Computed values

compound, case, method, (2−/−) defect level above the top of the valence band [eV], (2−/−) defect level below the bottom of the conduction band [eV]
cassiterite (O₂Sn), Ni_Sn defect, hybrid DFT (HSE06), 1.91, 0.93